DFT results

As measured, CaO (Fm-3m) has a refractive index of 1.837 (single crystal, at 589 nm, 298 K). r²SCAN0, of the electrons alone, at long wavelengths predicts that lime (CaO) has a refractive index anisotropy (Δn) of 0.000 and an index of refraction of 1.791.